Simulation summary

Compound & Space group & System & Theory & Remark & Result \\
\hline
Li₄Ca₂MgSi₂N₆ & C2/m, #12 & calcium-site lanthanum & r2SCAN with HSE06 band edges & further charges may be stable & number of unpaired electrons (q = +1) 0.00; number of unpaired electrons (q = 0) 1 \\
BaCaGa₄O₈ (barium calcium gallium oxide) & Imm2, #44 & gallium-site magnesium & r2SCAN with HSE06 band edges & - & number of unpaired electrons (q = +2) 1; number of unpaired electrons (q = 0) 1; number of unpaired electrons (q = -1) 0.00 \\